Relaxed structures from a DFT study of the reaction O-SnBr3* + H2O → O-SnBr2(OH)* + HBr (co-reactant's ligand exchange; following O-H* + SnBr4 → O-SnBr3* + HBr; the grafted Sn is bonded to three O of the surface) on amorphous InGaZnO4 with 6.9 OH per nm²

They can include metastable forms and reference structures, such as a clean host or a free molecule. Learned potentials proposed many of the starting structures, and made any amorphous part.

A slab (Br2Ga12H14In12O56SnZn12), relaxed in r2SCAN+rVV10 with the first 49 atoms held:
109
Lattice="10.829 0 0 0.3179 10.7511 0 0 0 27.5" pbc="T T F"
H 6.159 1.301 6.038
H 9.985 6.903 6
O 6.706 1.677 6.732
H 1.832 8.44 6.737
O 10.09 6.826 6.95
O 8.868 9.609 7.05
H 6.772 5.285 7.134
O 2.513 8.651 7.381
H 3.297 10.146 7.561
Zn 3.717 7.121 7.902
Zn 6.086 3.032 8.03
O 6.423 4.947 7.963
O 2.601 5.678 8.016
In 7.698 0.346 8.124
Zn 0.766 6.134 8.088
Ga 9.493 8.29 8.071
O 3.888 10.652 8.162
O 5.386 7.717 8.442
O 4.489 2.702 9.114
O 0.259 7.92 9.051
O 1.716 3.176 9.243
Zn 1.709 9.127 9.236
Ga 4.83 9.322 9.173
O 7.258 2.042 9.269
In 2.622 1.39 9.402
H 9.552 5.044 9.396
O 10.501 5.272 9.447
O 8.415 7.617 9.45
O 6.345 10.305 9.376
In 3.377 4.463 9.578
In 6.727 6.307 9.645
O 9.246 10.39 9.787
O 0.994 0.127 9.881
O 3.435 8.629 10.243
In 5.629 1.426 10.6
O 8.09 4.944 10.619
O 4.987 5.459 10.582
Ga 10.218 0.599 10.681
O 9.913 2.411 10.734
Zn 8.079 2.971 10.749
In 10.23 7.105 10.838
In 7.68 9.351 10.783
In 0.573 3.853 10.89
O 3.678 0.929 11.12
O 2.184 5.177 11.183
Zn 4.381 7.155 11.381
O 6.287 7.765 11.385
O 6.467 2.804 11.964
Zn 2.419 8.978 11.968
O 6.618 0.107 11.933
O 0.575 8.48 11.903
O 1.519 2.36 12.147
O 10.368 5.539 12.2
Zn 5.709 4.557 12.284
O 8.782 8.331 12.387
O 9.988 0.341 12.519
Ga 8.653 4.99 12.457
Ga 2.846 1.195 12.857
O 3.314 7.354 12.917
Ga 7.14 7.638 13.14
Ga 10.257 9.34 13.061
O 8.884 3.346 13.293
In 2.462 5.411 13.263
O 7.177 5.761 13.286
O 2.916 10.144 13.329
In 10.699 2.184 13.421
In 6.454 1.189 13.607
O 4.356 4.568 13.684
O 4.37 1.614 13.883
Zn 4.113 8.732 14.128
O 5.991 8.757 14.053
O 1.018 4.224 14.407
O 1.516 1.337 14.538
Ga 4.634 3.168 14.838
O 10.703 9.439 14.845
O 7.519 0.024 14.972
O 6.498 2.825 15.025
Ga 8.303 3.195 15.084
H 5.141 5.793 15.113
O 8.068 7.671 15.1
Zn 1.752 10.218 15.133
O 9.734 2.049 15.421
O 2.437 6.25 15.359
H 2.594 7.187 15.623
Ga 7.037 9.254 15.587
Ga 0.898 5.398 15.824
Ga 7.359 6.115 15.841
O 3.026 8.852 15.779
Zn 9.307 0.242 15.896
O 8.664 4.8 15.859
O 5.58 5.912 15.972
Zn 9.836 8.094 15.996
In 1.168 2.46 16.194
O 3.395 3.129 16.254
H 3.607 9.101 16.511
O 10.573 6.527 16.68
O 0.72 0.508 16.931
H 3.549 3.863 16.863
H 5.54 8.08 16.854
O 5.874 8.984 16.955
O 8.962 9.531 17.022
O 0.572 4.139 17.204
O 7.929 6.384 17.684
H 0.831 0.23 17.845
Sn 9.589 5.055 17.778
H 8.846 9.513 17.976
H 7.337 6.528 18.427
Br 8.413 2.895 18.461
Br 10.28 5.882 20.031

A slab (Br2Ga12H14In12O56SnZn12), relaxed in r2SCAN+rVV10 with the first 49 atoms held:
109
Lattice="10.829 0 0 0.3179 10.7511 0 0 0 27.5" pbc="T T F"
H 6.159 1.301 6.038
H 9.985 6.903 6
O 6.706 1.677 6.732
H 1.832 8.44 6.737
O 10.09 6.826 6.95
O 8.868 9.609 7.05
H 6.772 5.285 7.134
O 2.513 8.651 7.381
H 3.297 10.146 7.561
Zn 3.717 7.121 7.902
Zn 6.086 3.032 8.03
O 6.423 4.947 7.963
O 2.601 5.678 8.016
In 7.698 0.346 8.124
Zn 0.766 6.134 8.088
Ga 9.493 8.29 8.071
O 3.888 10.652 8.162
O 5.386 7.717 8.442
O 4.489 2.702 9.114
O 0.259 7.92 9.051
O 1.716 3.176 9.243
Zn 1.709 9.127 9.236
Ga 4.83 9.322 9.173
O 7.258 2.042 9.269
In 2.622 1.39 9.402
H 9.552 5.044 9.396
O 10.501 5.272 9.447
O 8.415 7.617 9.45
O 6.345 10.305 9.376
In 3.377 4.463 9.578
In 6.727 6.307 9.645
O 9.246 10.39 9.787
O 0.994 0.127 9.881
O 3.435 8.629 10.243
In 5.629 1.426 10.6
O 8.09 4.944 10.619
O 4.987 5.459 10.582
Ga 10.218 0.599 10.681
O 9.913 2.411 10.734
Zn 8.079 2.971 10.749
In 10.23 7.105 10.838
In 7.68 9.351 10.783
In 0.573 3.853 10.89
O 3.678 0.929 11.12
O 2.184 5.177 11.183
Zn 4.381 7.155 11.381
O 6.287 7.765 11.385
O 6.467 2.804 11.964
Zn 2.419 8.978 11.968
O 0.559 8.497 11.897
O 6.577 0.08 11.95
O 1.524 2.367 12.152
O 10.378 5.545 12.2
Zn 5.714 4.559 12.264
O 8.76 8.332 12.438
O 9.973 0.343 12.522
Ga 8.668 4.984 12.456
Ga 2.87 1.217 12.881
O 3.287 7.342 12.896
Ga 7.117 7.594 13.112
Ga 10.259 9.346 13.083
O 8.916 3.361 13.317
In 2.455 5.393 13.262
O 7.19 5.748 13.265
O 2.925 10.152 13.328
In 10.717 2.172 13.441
In 6.462 1.194 13.609
O 4.344 4.552 13.623
O 4.392 1.66 13.908
O 5.934 8.61 14.088
Zn 4.052 8.708 14.118
O 1.026 4.229 14.434
O 1.54 1.347 14.534
Ga 4.725 3.247 14.857
O 10.723 9.441 14.862
O 7.846 10.687 14.938
O 6.558 2.769 15.038
Ga 8.345 3.205 15.107
H 5.149 5.814 15.155
Zn 1.783 10.246 15.197
O 8.003 7.66 15.325
O 9.751 2.023 15.435
O 2.444 6.264 15.357
Ga 6.936 9.23 15.536
H 2.601 7.203 15.625
Ga 0.904 5.429 15.838
O 3.036 8.831 15.794
Zn 9.267 0.236 15.867
O 5.616 5.495 15.941
O 8.64 4.771 15.972
Ga 7.318 6.084 16.037
Zn 9.828 8.142 16.069
In 1.299 2.507 16.191
O 3.474 3.191 16.266
H 3.67 9.028 16.501
O 10.551 6.532 16.69
H 3.629 3.944 16.853
O 5.79 9.235 16.934
O 1.001 0.571 16.987
O 0.628 4.162 17.214
O 9.181 9.629 17.2
H 6.074 9.835 17.628
Sn 9.644 5.029 17.834
H 1.196 0.32 17.893
O 7.828 6.163 17.879
H 9.548 9.734 18.082
H 7.72 6.915 18.469
Br 8.648 2.82 18.604
Br 10.376 6.012 20.019

A slab (Br2Ga12H14In12O56SnZn12), relaxed in r2SCAN+rVV10 with the first 49 atoms held:
109
Lattice="10.829 0 0 0.3179 10.7511 0 0 0 27.5" pbc="T T F"
H 6.159 1.301 6.038
H 9.985 6.903 6
O 6.706 1.677 6.732
H 1.832 8.44 6.737
O 10.09 6.826 6.95
O 8.868 9.609 7.05
H 6.772 5.285 7.134
O 2.513 8.651 7.381
H 3.297 10.146 7.561
Zn 3.717 7.121 7.902
Zn 6.086 3.032 8.03
O 6.423 4.947 7.963
O 2.601 5.678 8.016
In 7.698 0.346 8.124
Zn 0.766 6.134 8.088
Ga 9.493 8.29 8.071
O 3.888 10.652 8.162
O 5.386 7.717 8.442
O 4.489 2.702 9.114
O 0.259 7.92 9.051
O 1.716 3.176 9.243
Zn 1.709 9.127 9.236
Ga 4.83 9.322 9.173
O 7.258 2.042 9.269
In 2.622 1.39 9.402
H 9.552 5.044 9.396
O 10.501 5.272 9.447
O 8.415 7.617 9.45
O 6.345 10.305 9.376
In 3.377 4.463 9.578
In 6.727 6.307 9.645
O 9.246 10.39 9.787
O 0.994 0.127 9.881
O 3.435 8.629 10.243
In 5.629 1.426 10.6
O 8.09 4.944 10.619
O 4.987 5.459 10.582
Ga 10.218 0.599 10.681
O 9.913 2.411 10.734
Zn 8.079 2.971 10.749
In 10.23 7.105 10.838
In 7.68 9.351 10.783
In 0.573 3.853 10.89
O 3.678 0.929 11.12
O 2.184 5.177 11.183
Zn 4.381 7.155 11.381
O 6.287 7.765 11.385
O 6.467 2.804 11.964
Zn 2.419 8.978 11.968
O 6.598 0.095 11.95
O 0.578 8.469 11.901
O 1.529 2.371 12.143
Zn 5.618 4.49 12.2
O 10.347 5.527 12.196
O 8.785 8.335 12.394
O 9.998 0.321 12.518
Ga 8.665 4.908 12.5
Ga 2.9 1.238 12.903
O 3.289 7.333 12.906
Ga 7.142 7.674 13.095
Ga 10.279 9.328 13.076
In 2.447 5.396 13.259
O 2.959 10.148 13.316
In 10.712 2.169 13.416
O 8.886 3.297 13.382
O 7.217 5.788 13.359
O 4.281 4.468 13.531
In 6.487 1.221 13.619
O 4.427 1.692 13.93
O 5.945 8.647 14.092
Zn 4.07 8.706 14.111
O 1.043 4.282 14.416
O 1.569 1.324 14.492
Ga 4.78 3.319 14.884
O 10.741 9.361 14.86
O 7.887 10.674 14.882
O 6.605 2.765 15.083
O 8.007 7.644 15.174
Zn 1.81 10.213 15.162
Ga 8.41 3.111 15.321
O 9.857 1.936 15.418
Ga 7.266 5.935 15.383
O 2.565 6.214 15.479
H 4.873 5.852 15.633
Ga 6.99 9.234 15.559
O 8.744 4.901 15.691
H 2.663 7.173 15.712
Zn 9.318 0.151 15.806
O 5.605 5.235 15.788
O 3.064 8.813 15.797
Ga 0.969 5.408 15.876
Zn 9.799 8.019 16.032
In 1.313 2.436 16.165
O 3.463 3.164 16.259
H 3.722 9.052 16.471
O 10.617 6.502 16.783
H 3.591 3.858 16.917
O 5.737 9.271 16.861
O 1.021 0.492 16.957
O 0.566 4.068 17.144
O 9.027 9.529 17.062
O 8.553 3.093 17.498
Sn 9.561 4.913 17.677
H 6.112 9.381 17.738
H 1.307 0.199 17.826
H 7.711 3.121 17.968
H 9.156 9.554 18.013
Br 7.48 6.423 18.197
Br 10.236 4.881 20.085
